Calculated properties

Compound; Space group; Case; Functional; Result
MnFe4; I4/mmm; -; GGA-PBEsol; net magnetic moment μ 1.87 Bohr magnetons per atom
LaBiO4; P21/c, monoclinic; substitutional hafnium impurity at the bismuth site (Hf(Bi)), 1 in 4; r2SCAN+D3(BJ)-ATM; "net spin magnetization integrated over the cell 1 μ_B; largest atomic spin magnetic moment 0.189 μ_B"